Computed values

cubic diamond (C), substitutional Be impurity adjacent to the vacancy, charge -3, spin 1/2, about Cs symmetry, nucleus: C with 3 C at 1.49 to 1.52 Å, 2.68 Å from the atom with the most spin | HSE06 hybrid DFT | isotropic HFCC for ¹³C: -9.45 MHz | dipolar part of the ¹³C hyperfine interaction, (A∥ − A_iso)/2: -0.45 MHz | atomic spin population (Voronoi partitioning): 0.001 electrons | PAW-sphere s spin population of the atom: -0.001 electrons | PAW-sphere p spin population of the atom: -0.002 electrons